Computed values

crystal  case  method  remark  result
Si(100)-(2×1), with one H on each dimer atom  methylsilane adsorbed, 1.18 nm² cell  ωB97M-V//r2SCAN+rVV10  not checked against measurements  E_ads of the molecule (negative = bound) -0.33 eV
gas-phase reaction InCl2(OMe) → InHCl2 + HCHO  -  transition-state theory on PBE0-D3(BJ)  not checked against measurements  log10(k∞/s⁻¹) at 200 °C -2.5; log10(k∞/s⁻¹) at 300 °C 0.2; log10(k∞/s⁻¹) at 400 °C 2.1